First-principles data

With HSE06-D3(BJ)//r2SCAN+rVV10, we obtain for the reaction N-H* + PH2(tBu) → N-PH(tBu)* + H2 (PH2(tBu) = (tert-butyl)phosphine) on amorphous Si₂N₂O (1.7 NH₂/nm², 3.4 OH/nm², 3.4 NH/nm²) (simulation cell cross-section 1.18 nm²) (remark: not checked against measurements; its edge-sharing tetrahedra may be unusually reactive; one patch of a glass that a learned potential made; the slab has a lower form) a ΔE_rxn (separated reactants → separated products) of -0.11 eV.